{"formula": "V3C", "sg": "Pnma", "xc": "SevenNet-0 (machine-learned potential)", "frequency of the lowest Γ-point optical mode (negative values denote imaginary frequencies) [cm⁻¹]": 88.35}
{"formula": "CaAu2In2", "sg": "I4/mmm", "xc": "PET-OMat-S (machine-learned potential)", "frequency of the lowest Γ-point optical mode (negative values denote imaginary frequencies) [cm⁻¹]": 32.39}
{"formula": "HfPtPd2", "sg": "Cmcm", "xc": "PBEsol", "frequency of the lowest Γ-point optical mode (negative values denote imaginary frequencies) [cm⁻¹]": 90.06}
{"formula": "Ca2AgIn", "sg": "Pmma", "xc": "SevenNet-0 (machine-learned potential)", "frequency of the lowest Γ-point optical mode (negative values denote imaginary frequencies) [cm⁻¹]": 21.84}
{"formula": "IrNi5", "sg": "Amm2", "xc": "PBEsol", "frequency of the lowest Γ-point optical mode (negative values denote imaginary frequencies) [cm⁻¹]": 106.3}
{"formula": "Mg3Au4Zn", "sg": "P4/mmm", "xc": "PET-OMAD-S (machine-learned potential)", "frequency of the lowest Γ-point optical mode (negative values denote imaginary frequencies) [cm⁻¹]": 46.70}
{"formula": "PdNi3", "sg": "P4/mmm", "xc": "PBEsol", "frequency of the lowest Γ-point optical mode (negative values denote imaginary frequencies) [cm⁻¹]": 127.0}
{"formula": "potassium azide (KN3)", "sg": "R-3m", "xc": "PET-OMat-S (machine-learned potential)", "frequency of the lowest Γ-point optical mode (negative values denote imaginary frequencies) [cm⁻¹]": 123.3}
{"formula": "Co2Al3", "sg": "I4/mmm", "xc": "PBEsol", "frequency of the lowest Γ-point optical mode (negative values denote imaginary frequencies) [cm⁻¹]": 180.8}
{"formula": "CoPtCu4", "sg": "P-3m1", "xc": "PBEsol", "frequency of the lowest Γ-point optical mode (negative values denote imaginary frequencies) [cm⁻¹]": 49.36}
{"formula": "GdCuO2", "sg": "R-3m", "xc": "PBEsol", "frequency of the lowest Γ-point optical mode (negative values denote imaginary frequencies) [cm⁻¹]": 110.9}
{"formula": "Mn2FeAs", "sg": "F-43m", "xc": "PET-OMat-S (machine-learned potential)", "frequency of the lowest Γ-point optical mode (negative values denote imaginary frequencies) [cm⁻¹]": 206.8}